Simulation summary

PET-OMat-S (machine-learned potential) predicts that the Y_i^0 defect in yttrium germanide (Y2Ge3) in No. 71 (25-atom cell, Y-rich) has a defect formation energy of 1.1 eV.
r²SCAN predicts that a (100) slab of gadolinium copper oxide (Gd2CuO4) in No. 139 (5.8 Å film) has a work function of 4.4 eV.
HSE12 gives Al6N5As in No. 157 a theoretical band gap of 4.3 eV.
GGA-PBEsol gives nickel germanide (Ni3Ge) in No. 139 a volume of 11 Å³/atom.
HSE gives a film, in (0001) orientation, of barium nickel fluoride (Ba2NiF6) (about 9 Å thick (on the ordered crystal's own axes), with Sr for the outermost Ba) a net moment of 0.2 μB/atom.
GGA-PBEsol predicts that the Cu_Zn^0 defect (next to 7 Cu, 1 Pt and 4 Zn) in intermetallic PtCu5Zn6 in No. 71 (36-atom cell) has a mean outward shift of the defect site's first shell of neighbours of -0.019 Å and a largest shift of a host atom of 0.045 Å.
GGA-PBEsol gives beryllium cadmium mercury sulfide (Be6CdHgS8) in No. 216 an energy of formation of -0.8 eV/atom.
TM predicts that the Te_In^0 defect in barium indium telluride (BaIn2Te4) in No. 97 (28-atom cell, from the pure elements) (remark: doubtful: it includes the strain energy of another functional's geometry) has a defect formation energy of 2.3 eV.